Q: What does r2SCAN+rVV10 give for a bilayer of GaSe-type In2SSe (Se-In-In-S from the bottom) on InSe with its upper layer shifted 7/12 of the cell's long diagonal from AbbA AbbA stacking (sites lettered from the bottom, anions in capitals, strained to a common lattice, AbbA BccB is at 1/3) (remark: not checked against measurements)?
A: The total energy minus that of the AbbA BccB stacking sequence is 9.81 meV per unit cell, the interlayer gap Δz between the interfacial atomic planes is 3.212 angstrom and the dipole potential step (upper vacuum relative to lower vacuum) is -172.9 mV.

Task: estimate the LDA result for a parallel-aligned InSe homobilayer halfway along the AbbA BccB to AbbA CaaC switching pathway (at +1% biaxial strain, sites lettered from the bottom, anions in capitals) (remark: not checked against measurements).
Answer: total energy minus that of the AbbA BccB stacking sequence 23.04 meV per unit cell and interlayer gap Δz between the interfacial atomic planes 3.006 angstrom